First-principles data

According to HSE06 on r²SCAN geometries, a Zn atom (neighbours O at 1.89, 1.99 and 2.08 Å; H at 1.56 Å; nearest metal Zn at 2.80 Å; 1.56 Å from the defect) at an O vacancy holding one H (charge -1; as H on metal; the missing O was bonded to 4 Zn; nearest metals Zn at 1.7 Å, Zn at 2.1 Å, Zn at 2.2 Å, Zn at 2.7 Å and Ga at 3.1 Å) in amorphous Ga-Zn mixed oxide with a molar Ga-to-Zn ratio of 1:5 (remark: such values missed their lab check; a learned potential made the glass; it may ionize in a larger cell; metals trap two of the electrons, and in HSE06 such forms are almost never as stable as charge +1) has a quadrupole coupling C_Q of ⁶⁷Zn of -27.2 MHz and a field-gradient asymmetry η of 0.40.

According to HSE06 on r²SCAN geometries, Sn-doped InAs (F-43m, 5.6×10²⁰ cm⁻³, 3.12% of In sites substituted) (periodic array of neutral dopants, at the undoped r2SCAN+rVV10 lattice, no spin-orbit coupling) (remark: this method missed its lab check; the sampled k-points may miss some valleys) has an optical effective mass of the electrons of 0.237 m_e and a unscreened plasma energy of 1.80 eV.

At the r²SCAN+rVV10 level, W adatom on free-standing 1H-MoSe2 monolayer with a MoSe_6 vacancy, one Mo removed with all six nearest Se (remark: not checked against measurements; the empty opening is metastable; leaving the opening costs more) shows a barrier to pass through the sheet from where it lands of 1.04 eV and a barrier to pass through the sheet from its deepest site of 1.22 eV.

At the a collision-limit estimate on r²SCAN-D4//PBE0-D3(BJ) level, the gas-phase reaction Zn(NMe2)(OH) → Zn(OH) + NMe2 (remark: not checked against measurements) shows a log10 of an upper bound on the high-pressure rate constant in s⁻¹ (200 °C) of -10.0, a log10 of an upper bound on the high-pressure rate constant in s⁻¹ (300 °C) of -5.0 and a log10 of an upper bound on the high-pressure rate constant in s⁻¹ (400 °C) of -1.6.

At the HSE06-D3(BJ)//r²SCAN+rVV10 with a ωB97M-V cluster correction level, the etch step (*Si)SiF3 + HF(g) + NH3(g) → *SiH + NH3(g) + SiF4(g) (HF breaking the last Si-Si back bond, with NH3 as the proton's relay; once the site has reacted with 2 HF) on slab of Si(110) whose top-layer atoms are each capped with one H (1.25 nm² cell) (remark: r2SCAN+rVV10 missed its lab check on barriers) shows an activation barrier (from an intermediate) of 0.45 eV, a transition-state energy (relative to the separated reactants) of -0.32 eV and an overall barrier (largest rise from any state to a later one, desorption included) of 0.51 eV.

At the one-shot HSE06 on r²SCAN+rVV10 orbitals and geometries level, free-standing wz-ZnO(11-20) (bulk space group P6_3mc, thickness of 10 cation layers) (at -2% biaxial strain, bare) (remark: not checked against measurements; the k-mesh can miss a band edge) shows an electron affinity (from the bulk band edge, mean of both faces) of 4.64 eV.

According to PBEsol on rescaled r²SCAN geometries, a suspended (001)-oriented film, 0.4 nm in thickness, of dimolybdenum nitride (I41/amd) (6 atomic layers, 300 K, current along the less conductive in-plane <100> axis) (remark: not checked against measurements) has a ballistic conductance per width (Fermi level shifted by -0.2 eV) of 1.68 G₀/nm, a ballistic conductance per width (Fermi level shifted by -0.1 eV) of 1.26 G₀/nm, a ballistic conductance per width (Fermi level shifted by +0.1 eV) of 2.57 G₀/nm and a ballistic conductance per width (Fermi level shifted by +0.2 eV) of 2.55 G₀/nm.

According to PBE0-D3(BJ)//ωB97X-D3(BJ), the bimolecular gas-phase abstraction step H + WF6 → WF5 + HF (remark: the same calculation in ωB97M-V missed its lab check on activation energies; strong spin-orbit coupling is left out) has an activation enthalpy at 298 K (from separated reactants, doublet path) of 52.0 kJ/mol.

According to r²SCAN+rVV10, a free-standing (001) film of 6 cation layers cut from polar orthorhombic (Pca21) HfO2 (polar axis c, with 1 × (O replaced by N on the positive face and O replaced by F on the negative face) per 26 Å² cell) (remark: not checked against measurements) has a mean bond length of O bound to 2 cations (at the polarization's positive face) of 1.97 Å, a mean Bader charge of O bound to 2 cations (at the polarization's positive face) of -1.25 e, a mean bond length of O bound to 4 cations (at the polarization's positive face) of 2.20 Å and a mean Bader charge of O bound to 4 cations (at the polarization's positive face) of -1.37 e.

According to RPBE//r²SCAN+rVV10, the etch step (*N)2SiF2 + HF(g) + NH3(g) → (*N)SiF3 + *NH + NH3(g) (HF breaking the Si-N back bond, with NH3 as the proton's relay; once the site has reacted with 1 HF; the site also has a dative bond to *NH2) on β-Si3N4(0001) with 6.0 OH and 6.0 NH per nm² (1.50 nm² cell) (remark: not checked against measurements; a better way to the gas may need less; the surface is metastable, as it has a lower form) has a desorption energy of the gaseous product of 0.35 eV.

According to r²SCAN, a Zn atom (bonded to 5 O; 3.31 Å from the defect) at interstitial H (charge -1; as a hydroxyl; nearest metals Zn at 2.4 Å, Zn at 2.5 Å, Ga at 2.8 Å, Ga at 2.9 Å and Zn at 2.9 Å) in amorphous In-Ga-Zn oxide (In:Ga:Zn = 1:3:6) (remark: such values missed their lab check; a learned potential made the glass; it may ionize in a larger cell; metals trap two of the electrons, and in HSE06 such forms are almost never as stable as charge +1) has a quadrupole coupling C_Q of ⁶⁷Zn of -16.3 MHz and a field-gradient asymmetry η of 0.42.

According to ωB97M-V//ωB97X-D3(BJ), the gas-phase dissociation TaO(OMe)⁻ → Ta(OMe) + O⁻ (remark: not checked against measurements) has a dissociation energy at 0 K of 7.61 eV.